DFT results

Compound & Symmetry & System & Method & Remark & Result \\
\hline
c-BN & - & defect pair of a substitutional silicon impurity at the boron site and a boron monovacancy, charge -1, Cs symmetry, atom: the defect's Si, with 4 N as neighbours & r2SCAN & a nearby empty level may soften the modes too much & largest wavenumber from the one-atom partial Hessian (rest of the lattice frozen) 766 cm-1; single-atom vibrational frequency along the axis of intermediate stiffness with all other atoms frozen 676 cm-1; lowest principal Einstein frequency of the atom with the rest of the lattice held fixed 596 cm-1 \\
zinc-blende SiGe & F-43m & interstitial Ge, an ordered alloy, net spin 0 μB at charge +2 and 1 μB at charge +1 & HISS & one charge is never the lowest (negative U); such values missed their lab check & ΔE$_{rel}$ at q = +2, initial geometry q = +1 0.11 eV; Huang–Rhys factor on the q = +2 potential energy surface, starting from the q = +1 structure 6.7; effective phonon energy ħΩ in charge state +2, along the +2/+1 configuration coordinate 17 meV; ΔE$_{rel}$ at q = +1, initial geometry q = +2 0.10 eV; Huang–Rhys factor on the q = +1 potential energy surface, starting from the q = +2 structure 6.1; effective phonon energy ħΩ in charge state +1, along the +2/+1 configuration coordinate 16 meV \\
ZnInGaO$_{4}$ & R3m & substitutional hafnium impurity at the zinc site & DD-RSH-CAM & - & shortest Hf–O separation, defect charge +2 1.97 Å; off-center distance of the Hf dopant, charge state +2 0.06 Å \\
gaseous MoCl2(NH2)⁻ & - & quintet, anion of: amidodichloromolybdenum & B2GP-PLYP-D3(BJ)//ωB97X-D3(BJ) & - & triplet–quintet electronic energy gap, E(triplet) − E(quintet) 0.34 eV \\
chlorinated m-HfO$_{2}$($\bar{1}$11) with 9.2 Cl/nm² & - & reaction Hf(HCOO)* + 3 Cl* → Hf vacancy + HfCl3(HCOO)(g) at a top Hf atom (originally bonded to 4 O and 3 Cl), 1.31 nm^2 surface supercell & HSE06-D3(BJ)//r2SCAN+rVV10 & not checked against measurements; a state may be metastable; includes the strain of a crowded layer; may include a rearrangement of the surface & etch product desorption energy 2.54 eV \\
gaseous Mo(CH2CHCH2)Cl(CO)2 & - & - & ωB97X-D3(BJ) & - & dipole moment μ 4.40 D \\
hydrogenated amorphous SiCN with 39 atomic percent hydrogen (simulated as Si$_{36}$N$_{22}$C$_{28}$H$_{54}$) & - & reaction Si-H + H2 → Si-H + H2 of one molecule with one Si-H bond, Si–H 1.5 Å, one bond taken as typical, target Si bearing 1 H, 1 N and 2 C, outgoing H linked to 1 Si & r2SCAN+rVV10 & not checked against measurements; the glass is a bond-switching model & ΔE(free molecule + empty glass → pre-reaction complex) -0.09 eV \\
F-covered Cu(111) at a coverage of 6.1 F atoms/nm², starting from the clean surface & - & removal of one surface atom as CuF(g), 0.66 nm^2 surface supercell & rev-vdW-DF2//r2SCAN+rVV10 & not checked against measurements; an upper bound & energy of removal at the most favourable site found, using surface ligands where any are needed 3.64 eV \\
isolated neutral Al–W atom pair & - & state: lowest found, energy reference: free atoms & scalar-relativistic LDA & not checked against measurements; lacks spin-orbit coupling, which matters here & interaction potential at an internuclear distance of 0.9 Å 174.0 eV; interaction potential at an internuclear distance of 1 Å 111.5 eV; interaction potential at an internuclear distance of 1.1 Å 71.05 eV; interaction potential at an internuclear distance of 1.2 Å 45.16 eV; interaction potential at an internuclear distance of 1.3 Å 28.82 eV; interaction potential at an internuclear distance of 1.4 Å 18.40 eV \\
clean GaAs(001)-(2×4)β2 & - & reaction As2(g) → As2* (adsorption of a growth species), periodic surface cell, 2.55 nm² & RPBE//r2SCAN+rVV10 & not checked against measurements & E$_{ads}$ (negative for exothermic adsorption) -0.61 eV \\
TiN(001)/HfO$_{2}$(010)/TiN(001) heterostructure with HfO$_{2}$ in the monoclinic phase & - & Hf atom (bonded to 1 H at 1.95 Å, 5 O at 2.01 to 2.50 Å and 1 N at 2.52 Å; bonded to the added H; 2.6 Å into the monoclinic HfO2(010) from the electrode's outer plane) at H on O's site (1.8 Å into the monoclinic HfO2(010) from the electrode's outer plane) in a stack & PBEsol ΔSCF on r2SCAN geometries & atoms' shifts narrowly missed their lab check; one small model of the interface; the stack has a lower, rebuilt form; without the defect, a final state screened by an electron from the metal, up to 1 eV under the poorly screened one; a final state screened by an electron from the metal, up to 1 eV under the poorly screened one; the frozen core made Hf's shifts 21% too large in test molecules & Hf 4f core-level shift relative to the same atom in the defect-free structure 0.39 eV; ΔE$_{B}$^initial(Hf 4f) vs. the same atom without the defect 0.68 eV; final-state (screening) contribution to the Hf 4f binding energy shift relative to the same atom in the defect-free structure -0.29 eV \\
gas-phase reaction MnCp(CO)2(SMe2) → MnCp(CO)2 + Me2S & - & - & a collision-limit estimate on r2SCAN-D4//PBE0-D3(BJ) & not checked against measurements; a ground state's spin is unsure & upper bound on log10(k∞/s⁻¹) at 200 °C 3.4; upper bound on log10(k∞/s⁻¹) at 300 °C 6.3; upper bound on log10(k∞/s⁻¹) at 400 °C 8.3 \\